Computed values

r2SCAN+U gives RbNiTc2O8 in #12 a per-atom electron population of the occupied Rb(4p) states of 6.0, an occupied Rb 4p band center relative to the Fermi level of -11.27 eV, a per-atom electron population of the occupied Ni(3d) states of 8.2, an occupied Ni 3d band center relative to the Fermi level of -4.54 eV, a per-atom electron population of the occupied Tc(4d) states of 4.3 and an occupied Tc 4d band center relative to the Fermi level of -7.30 eV. r²SCAN gives Fe7Co4Ga in #2 a second-order elastic constant C24 of -0.1 GPa, a second-order elastic constant C25 of 1.2 GPa, a second-order elastic constant C26 of 15.4 GPa, a second-order elastic constant C34 of -3.6 GPa, a second-order elastic constant C35 of -5.3 GPa and a second-order elastic constant C36 of 28.9 GPa. r²SCAN gives ZrNi2Au in I-4m2 a Ni–Au nearest-neighbor distance of 2.66 angstrom and a Zr–Ni nearest-neighbor distance of 2.66 angstrom. r2SCAN+rVV10 gives SnGeS3 in #14 a second-order elastic constant C46 of -1.8 GPa.